First-principles data

Crystal, Symmetry, Case, Functional, Remark, Result
Ag3Cu4 intermetallic, P1, "V_Cu^{×} center (next to 5 Ag and 7 Cu), supercell size: 35 atoms, chemical potential limit: Cu-rich", MACE-MPA-0 (machine-learned potential), -, formation energy 0.76 eV
Ag4Cu intermetallic, R-3m, "(0001) surface, film thickness 11.4 Å", MACE-MPA-0 (machine-learned potential), -, surface energy 0.69 J/m²
La2YLu3O9, P3m1, "Ba substituting for Lu (site 2 of 3), 1 in 9", optPBE-vdW, -, net spin moment of the cell 1 μB; largest spin moment on one atom 0.138 μB
RhNi4Cu4 intermetallic, I4/mmm, "(100) surface, film thickness 7.6 Å", PBEsol+DMFT, -, largest lasting moment of a d shell in the paramagnet 0.528 μB; largest instantaneous moment of a d shell 1.177 μB; mass enhancement of the quasiparticles 2.253
TaW2Mo intermetallic, -, "slab model of the (010) surface, thickness ≈ 11 Å, indices referred to the ordered cell, Ti substituted for the outermost Mo", PBEsol, -, mean distance to the nearest neighbour 2.700 Å; height between the outermost atoms 8.996 Å; distance from a replaced site to the nearest atom of the rest of the film 2.709 Å
Sc6Ag5Sn, -, "(001) film, about 7 Å thick ({110} on the underlying cubic axes), with Cu for the outermost Ag", r2SCAN, doubtful, density of states within about 0.2 eV of the Fermi level 1.047 states/eV per atom
Pd8AgGa2 intermetallic, C2/m, "(110) surface, film thickness 11.4 Å", r2SCAN+SOC, -, work function 4.56 eV
Co2PtNi3Al6 intermetallic, P2/m, "(100) surface, film thickness 12.2 Å", r2SCAN, -, density of states within about 0.2 eV of the Fermi level 0.383 states/eV per atom; spin polarisation near the Fermi level -9.15 %; largest spin moment on one atom 1.314 μB